Crystal, Space group, Method, Remark, Magnetic moment per atom [μB/atom]
Sr3IrO5, Pcca, r²SCAN, -, 0.00
Fe₅PdSb₄, "Cm, no. 8", r²SCAN, the magnetic order is undecided, 1.33
La₃Mn₂PN₄, "P4/mmm, no. 123", r²SCAN, -, 0.00
Co3Rh4Sb, P4/mmm, r²SCAN, -, 0.42
Ti₂NbO₅, "Pca2₁, no. 29", r²SCAN+U, the magnetic order is undecided, 0.12
Bi₂CuInO₆, "Pbca, no. 61", r²SCAN+rVV10, -, 0.00
K5HfO3N, P-1, r²SCAN, -, 0.00
MgHfZn₂, "P3, no. 143", r²SCAN, the magnetic order is undecided, 0.00